Calculated properties

NH₂/NH-terminated β-Si₃N₄(0001) with 6.0 NH₂ nm⁻² and 6.0 NH nm⁻², surface N atom (bonded to 2 H and Si, and to Hf of the adsorbate; donating an H bond to N; 0.1 Å above the adsorbate-free surface's top heavy atom) beside intact adsorbed Hf(OiPr)4, θ = 0.67 nm⁻² by PBEsol ΔSCF on r2SCAN+rVV10 geometries (remark: its lab check passed, but had no case like this) => N 1s core-level binding energy (CLBE, from the surface's pre-adsorption vacuum level, aligned to one measured peak) 402.43 eV, nitrogen 1s core-electron binding energy shift (ΔCEBE) from the same level in the substrate 1.88 eV